First-principles data

The (100) surface of tetragonal NpRu2Si2 (No. 139) (8.2 Å film) was studied in GGA-PBEsol, where its workfunction equals 4.41 eV.
The (10-10) surface of hexagonal Ni5Al (No. 189) (11.2 Å film) was studied in r²SCAN, where its workfunction equals 4.32 eV.
The (100) surface of tetragonal Ga6Sn (No. 125) (8.6 Å film) was studied in r²SCAN, where its workfunction equals 4.14 eV.
Within r²SCAN, the (110) surface of Ba2As (Fm-3m) (10.9 Å film) is found to have a workfunction of 2.38 eV.
The (010) surface of monoclinic La3Au4Sn2 (No. 12) (9.4 Å film) was studied in GGA-PBEsol, where its workfunction equals 3.70 eV.
Within r²SCAN, the (100) surface of CaPtPdGa2 (P4/nmm) (6.1 Å film) is found to have a workfunction of 3.73 eV.
The (11-20) surface of HfTi3Bi2P2 (P3m1) (9.2 Å film) was studied in r²SCAN, where its workfunction equals 4.22 eV.
Within r2SCAN+D3(BJ)-ATM, the (10-10) surface of hexagonal SrPdIn (No. 189) (6.5 Å film) is found to have a workfunction of 2.54 eV.
The (001) surface of orthorhombic ZrInSn (No. 63) (8.3 Å film) was studied in GGA-PBEsol, where its workfunction equals 4.13 eV.
Within rev-vdW-DF2, a (001)-oriented slab of Ba4InO (about 9 Å thick (on the ordered crystal's own axes)) is found to have a workfunction of 2.03 eV.
Within vdW-DF2, the (10-10) surface of Sc4AgCu2Ga (R-3m) (4.0 Å film) is found to have a workfunction of 2.92 eV.
Within TPSS, the (001) surface of orthorhombic MgB4 (No. 62) (14.8 Å film) is found to have a workfunction of 3.58 eV.
Within AM05, the (001) surface of Zr2Ti4MoN7 (C2/m) (13.5 Å film) is found to have a workfunction of 1.81 eV.
The (110) surface of tetragonal FePt4Pd (No. 123) (3.9 Å film) was studied in r²SCAN (remark: doubtful), where its workfunction equals 5.35 eV.
Within r2SCAN+rVV10, the (110) surface of cubic MnAu2Zn (No. 225) (4.4 Å film) is found to have a workfunction of 4.49 eV.
The (100) surface of tetragonal Ta3Mo5 (No. 139) (6.7 Å film) was studied in GGA-PBEsol, where its workfunction equals 4.76 eV.